DFT results

When GaBP₂ (P4̄m2) is calculated with PET-OMat-S (machine-learned potential), the V/N is 15.9 Å^3/atom.